[TPSS] cubic ScMn₅ (F4̄3m, cubic) (remark: not the ground state; doubtful: it includes the strain energy of another functional's geometry): formation enthalpy = 0.49 eV/atom
[HSE06 hybrid DFT] hexagonal MgTi₂C (P6₃/mmc, hexagonal) (remark: doubtful: it includes the strain energy of another functional's geometry): formation enthalpy = -0.57 eV/atom
[r2SCAN meta-GGA] rhombohedral MnPtCl₆ (R3̄, rhombohedral): formation enthalpy = -0.95 eV/atom
[SCAN] rhombohedral GaAlO₃ (R3̄, rhombohedral) (remark: doubtful: it includes the strain energy of another functional's geometry): formation enthalpy = -2.75 eV/atom
[rVV10] Zr5Zn (P-62m) (remark: doubtful: it includes the strain energy of another functional's geometry): formation enthalpy = 0.00 eV/atom
[DFT-LDA] orthorhombic MgHgZnS₃ (Imm2, orthorhombic) (remark: doubtful: it includes the strain energy of another functional's geometry): formation enthalpy = -0.86 eV/atom
[WC] trigonal NbWGeC₃ (P3m1, trigonal) (remark: doubtful: it includes the strain energy of another functional's geometry): formation enthalpy = 0.43 eV/atom
[HSE06+D3(BJ)] Zr2Sn3S7Se3 (P3m1): formation enthalpy = -1.03 eV/atom
[LDA+SOC] rhombohedral Ag₃TaS₃Te (R3m, rhombohedral) (remark: doubtful: it includes the strain energy of another functional's geometry): formation enthalpy = -0.40 eV/atom
[r2SCAN meta-GGA] hexagonal Zr₄ZnInN₂ (P6̄m2, hexagonal): formation enthalpy = -1.16 eV/atom
[WC] rhombohedral In₂Al₃As₅ (R3m, rhombohedral) (remark: doubtful: it includes the strain energy of another functional's geometry): formation enthalpy = -0.33 eV/atom
[r²SCAN-L] rhombohedral Ta₂VCo₃ (R3̄m, rhombohedral) (remark: doubtful: it includes the strain energy of another functional's geometry): formation enthalpy = -0.24 eV/atom